[r2SCAN shifted to the HSE06 gap] monoclinic Ac(HF)(BF₄)₂F (P2₁/m): direct optical absorption onset E_onset at 1 μm⁻¹ = 10.53 eV, calculated optical absorption onset relative to E_g = 0.48 eV, direct optical absorption onset E_onset at 10 μm⁻¹ = 11.37 eV, α at 589 nm (direct transitions only) = 0.00 per μm, theoretical maximum power conversion efficiency of a 0.5 μm thick solar cell from direct absorption = 0.0 %